InGa5N6 [P3m1] by TPSS -> hole conductivity effective mass (directional harmonic mean) 0.468 m_0
hafnium titanate [Pmc21] by AM05 -> hole conductivity effective mass (directional harmonic mean) 2.945 m_0
α-vanadium pentoxide, biaxially strained by +1.5% in the (100) plane by DFT (LDA) (remark: doubtful: it relaxed to a cell whose proportions differ from the given one's by over 8%) -> hole conductivity effective mass (directional harmonic mean) 1.892 m_0, strain-induced change in total energy 2.519 meV atom⁻¹, direction-averaged in-plane stress σ_ip (positive for tension) 2.439 GPa
LaYTaNbO8 [P2] by DFT-PBE -> hole conductivity effective mass (directional harmonic mean) 1.875 m_0